Calculated properties

Task: estimate the r²SCAN+rVV10 result for CaGa2Sb2O7 (R32).
Answer: formation enthalpy -2.03 eV/atom

Q: What does r2SCAN give for SiHS (#146)?
A: The formation enthalpy is -0.35 eV/atom.

Task: estimate the r²SCAN+rVV10 result for KOH·4H2O (#14).
Answer: formation enthalpy -1.18 eV/atom

Q: What does r2SCAN give for CsMnHO (#46)?
A: The formation enthalpy is -1.07 eV/atom.